## YZrBi in I4/mmm, (100) surface, 4.3 Å film
HSE03+SOC results
density of states within about 0.2 eV of the Fermi level: 1.264 states/eV per atom

## (10-11)-oriented Al4 Cu1 surface in R-3m, rhombohedral, 4.9 Å thin film
HISS results
remark: doubtful
density of states within about 0.2 eV of the Fermi level: 0.232 states/eV per atom

## In1 Mg5 in R32, rhombohedral
WC results
density of states within about 0.2 eV of the Fermi level: 0.423 states/eV per atom

## (110)-oriented Pd1 Rh2 Zn3 surface in P4/mmm, tetragonal, 8.4 Å thin film
hybrid DFT (HSE06) results
remark: doubtful
density of states within about 0.2 eV of the Fermi level: 0.366 states/eV per atom

## Mn1 S4 Ti1 in P2/m, monoclinic
DFT (r2SCAN) results
density of states within about 0.2 eV of the Fermi level: 0.077 states/eV per atom
spin polarisation near the Fermi level: 58.04 %
largest spin moment on one atom: 3.050 μB

## (110)-oriented Nb1 Sn1 Ti2 surface in Ama2, orthorhombic, 10.7 Å thin film
N12 results
density of states within about 0.2 eV of the Fermi level: 1.417 states/eV per atom

## NbSn2S4Se2 in C2/m, sheet, 3 layers
rVV10 results
density of states within about 0.2 eV of the Fermi level: 0.260 states/eV per atom

## Rh2In5 in C2/m, (110) surface, 11.1 Å film
DFT (r2SCAN) results
density of states within about 0.2 eV of the Fermi level: 0.433 states/eV per atom